DFT results

Compound  Space group  System  Theory  Result
monoclinic Zr<sub>4</sub>NiS<sub>8</sub>  C2/m, No. 12  neutral S monovacancy (VS) (site 3 of 3), supercell of 26 atoms  PBEsol  D(E) averaged from about 0.4 eV below to about 0.4 eV above E<sub>F</sub> 0.406 states/eV per atom
cubic Ti<sub>3</sub>Ge  Pm-3n, No. 223  -  r2SCAN+SOC  D(E) averaged from about 0.4 eV below to about 0.4 eV above E<sub>F</sub> 1.333 states/eV per atom
trigonal TiHf<sub>4</sub>NbC<sub>6</sub>  P3m1, No. 156  W on the Hf site (WHf) (site 1 of 4), 1 out of 16  LDA  D(E) averaged from about 0.4 eV below to about 0.4 eV above E<sub>F</sub> 0.226 states/eV per atom
trigonal Co<sub>7</sub>Ni<sub>2</sub>Cu  P3m1, No. 156  Mn on the Co site (MnCo) (site 5 of 7), 3.57% Mn-doped  r2SCAN  D(E) averaged from about 0.4 eV below to about 0.4 eV above E<sub>F</sub> 0.750 states/eV per atom; spin polarization ratio near the Fermi energy -65.22 %; total magnetic moment per cell 56.7 μB; maximum atom-resolved spin moment 3.299 μB
monoclinic NbMoS<sub>2</sub>Se<sub>2</sub>  C2/m, No. 12  -  HISS  D(E) averaged from about 0.4 eV below to about 0.4 eV above E<sub>F</sub> 0.309 states/eV per atom
monoclinic Hf<sub>5</sub>ZrCo<sub>2</sub>  Cm, No. 8  -  OFR2  D(E) averaged from about 0.4 eV below to about 0.4 eV above E<sub>F</sub> 1.183 states/eV per atom
MoSi2-type Ti<sub>2</sub>Pd  I4/mmm, No. 139  La on the Ti site (LaTi), 10% La-doped  HSE06  D(E) averaged from about 0.4 eV below to about 0.4 eV above E<sub>F</sub> 0.600 states/eV per atom
trigonal TaW<sub>3</sub>S<sub>2</sub>Se<sub>6</sub>  P3m1, No. 156  Bi on the S site (BiS) (site 2 of 2), 1 out of 6  rev-vdW-DF2  D(E) averaged from about 0.4 eV below to about 0.4 eV above E<sub>F</sub> 0.345 states/eV per atom
rhombohedral VTa<sub>2</sub>NbC<sub>4</sub>  R-3m, No. 166  W on the Nb site (W<sub>Nb</sub>), 1 out of 4  PBEsol  D(E) averaged from about 0.4 eV below to about 0.4 eV above E<sub>F</sub> 0.379 states/eV per atom
trigonal LaIrZn  P31m, No. 157  -  r2SCAN  D(E) averaged from about 0.4 eV below to about 0.4 eV above E<sub>F</sub> 0.476 states/eV per atom
triclinic BaSb  P-1, No. 2  -  PBEsol  D(E) averaged from about 0.4 eV below to about 0.4 eV above E<sub>F</sub> 0.347 states/eV per atom
tetragonal TiNbMo<sub>2</sub>  P4/mmm, No. 123  -  r2SCAN  D(E) averaged from about 0.4 eV below to about 0.4 eV above E<sub>F</sub> 1.149 states/eV per atom